DFT results

Formula & Symmetry & Case & Theory & Remark & Result \\
\hline
MgAl₂O₄ & Cmcm, no. 63 & ruthenium replacing aluminum, 1-in-12 replacement & BLYP & - & net spin moment of the cell 1 μB; largest spin moment on one atom 0.741 μB \\
delafossite CuGaO₂ & R-3m, no. 166 & chromium replacing copper, doped with 25% chromium & mBJ & - & net spin moment of the cell 5 μB; largest spin moment on one atom 4.132 μB \\
rhombohedral BiAlO3 & R3c & Cu substituting for Al, 1 in 8 & DFT (PBEsol) & - & net spin moment of the cell 1.998 μB; largest spin moment on one atom 0.884 μB \\
NaFeO₂ & Pc, no. 7 & fluorine replacing oxygen (site 2 of 2), 1-in-16 replacement & DFT (r2SCAN) & - & net spin moment of the cell 1 μB; largest spin moment on one atom 3.702 μB \\
RbAlC₂O₆ & R-3, no. 148 & germanium replacing aluminum, 1-in-4 replacement & DFT (r2SCAN) & - & net spin moment of the cell 1 μB; largest spin moment on one atom 0.288 μB \\
In₃Se₂S & P3m1, no. 156 & arsenic replacing selenium (site 1 of 4), 1-in-12 replacement & r2SCAN+D4 & doubtful & net spin moment of the cell 0.333 μB; largest spin moment on one atom 0.081 μB \\
AlB₅N₆ & P3m1, no. 156 & silicon replacing boron (site 3 of 5), doped with 20% silicon & TPSS & doubtful & net spin moment of the cell 0.090 μB; largest spin moment on one atom 0.013 μB \\
open-framework Si (Si24) & - & substitutional zinc dopant (site 1 of 3), 1-in-60 replacement & r2SCAN+rVV10 & doubtful: the moment doesn't fit the electron count, so bands are partly filled on this k-mesh & net spin moment of the cell 1 μB; largest spin moment on one atom 0.232 μB \\
AgF₂H & R-3m, no. 166 & neutral fluorine-site vacancy, 32 atoms/cell & DFT-LDA & doubtful & net spin moment of the cell 0.080 μB; largest spin moment on one atom 0.021 μB \\
Mg5VO6 & C2/m & F substituting for O (site 2 of 2), 1 in 18 & r2SCAN+D3(BJ) & - & net spin moment of the cell 10 μB; largest spin moment on one atom 2.620 μB \\
CuHgSeBr & Pmma, no. 51 & antimony replacing mercury (site 2 of 2), 1-in-8 replacement & optB88-vdW & doubtful: the moment doesn't fit the electron count, so bands are partly filled on this k-mesh & net spin moment of the cell 0.545 μB; largest spin moment on one atom 0.075 μB \\
SrI₄ & P-1, no. 2 & neutral iodine-site vacancy (next to 2 I and 1 Sr), 30 atoms/cell & DFT (r2SCAN) & doubtful: the moment doesn't fit the electron count, so bands are partly filled on this k-mesh & net spin moment of the cell 0.891 μB; largest spin moment on one atom 0.238 μB \\
RbNaMg2P2 & P4mm & Sr substituting for Rb, 1 in 8 & r2SCAN+D3(BJ)-ATM & doubtful & net spin moment of the cell 0.498 μB; largest spin moment on one atom 0.024 μB \\
GeSe₂ & I-42d, no. 122 & scandium replacing germanium, 1-in-10 replacement & SCAN+rVV10 & - & net spin moment of the cell 0.926 μB; largest spin moment on one atom 0.067 μB \\
Cs4HClBr2 & P2/m & Te substituting for Br (site 2 of 2), 1 in 8 & DFT (r2SCAN) & - & net spin moment of the cell 1 μB; largest spin moment on one atom 0.770 μB \\
La₆IrO₁₂ & R-3, no. 148 & neutral oxygen-site vacancy (next to 1 Ir), 38 atoms/cell & r2SCAN+D3(BJ) & - & net spin moment of the cell 4 μB; largest spin moment on one atom 1.015 μB \\
Hf2SnGeO8 & Pmmm & neutral Ge vacancy, 48-atom cell & DFT (PBEsol) & - & net spin moment of the cell 3.926 μB; largest spin moment on one atom 0.534 μB \\
InFeB₂O₆ & R-3, no. 148 & aluminum replacing indium, 1-in-4 replacement & PBEsol+SOC & not the ground state & net spin moment of the cell 19.97 μB; largest spin moment on one atom 4.050 μB; largest orbital moment on one atom, in size 0.020 μB \\
delafossite CuInO₂ & - & beryllium replacing indium, 1-in-7 replacement & DFT (PBEsol) & doubtful & net spin moment of the cell 1 μB \\
γ-Ba₄Ta₂O₉ & P6₃/m, no. 176 & bismuth replacing barium (site 3 of 3), 1-in-8 replacement & DFT (PBEsol) & - & net spin moment of the cell 1 μB; largest spin moment on one atom 0.377 μB \\
CaF2 & Fm-3m & K substituting for Ca, 6.25% K & PBEsol+D3 & doubtful & net spin moment of the cell 0.245 μB; largest spin moment on one atom 0.014 μB \\
Ca2VO3 & Immm & neutral Ca vacancy, 36-atom cell & DFT (PBEsol) & - & net spin moment of the cell 2 μB; largest spin moment on one atom 2.164 μB \\
Ag₂HgSnS₂Te₂ & C2, no. 5 & thallium replacing mercury, 1-in-4 replacement & DFT (r2SCAN) & doubtful & net spin moment of the cell 0.110 μB; largest spin moment on one atom 0.018 μB \\
Ba₃TiFe₂O₉ & P-3m1, no. 164 & zinc replacing iron (site 3 of 3), 1-in-4 replacement & DFT (PBEsol) & - & net spin moment of the cell 8.001 μB; largest spin moment on one atom 2.196 μB \\
hexagonal GaN & - & sodium replacing gallium, 1-in-18 replacement & DFT (r2SCAN) & - & net spin moment of the cell 2 μB; largest spin moment on one atom 0.304 μB \\
CoPd₈ & I4/mmm, no. 139 & neutral palladium-site vacancy (next to 1 Co and 11 Pd), 27 atoms/cell & DFT (r2SCAN) & doubtful & net spin moment of the cell 13.42 μB \\
Ba₃MgFe₂O₉ & P-3m1, no. 164 & neutral barium-site vacancy (site 2 of 2), 30 atoms/cell & WC & doubtful: the moment doesn't fit the electron count, so bands are partly filled on this k-mesh & net spin moment of the cell 1.07 μB; largest spin moment on one atom 2.161 μB \\
cubic Mo₄GaS₈ & - & tungsten replacing molybdenum, doped with 25% tungsten & hybrid DFT (HSE06) & - & net spin moment of the cell 1 μB; largest spin moment on one atom 0.219 μB \\
orthorhombic BaSi2 & Pnma & V substituting for Si (site 2 of 3), 1 in 16 & hybrid DFT (HSE06) & - & net spin moment of the cell 3 μB; largest spin moment on one atom 2.628 μB \\
Na₂TlBiI₆ & R3, no. 146 & neutral hydrogen at an interstitial site, 30 atoms/cell & DFT (PBEsol) & - & net spin moment of the cell 1 μB; largest spin moment on one atom 0.372 μB \\
Mg2TiO4 & P4122 & Au substituting for Mg (4-fold site), 1 in 8 & vdW-DF-cx & doubtful: the moment doesn't fit the electron count, so bands are partly filled on this k-mesh & net spin moment of the cell 0.874 μB; largest spin moment on one atom 0.379 μB \\
Bi₂Se₃O₁₀ & C2/c, no. 15 & bromine replacing selenium (4-fold site), 1-in-6 replacement & DFT (PBEsol) & - & net spin moment of the cell 1 μB; largest spin moment on one atom 0.088 μB \\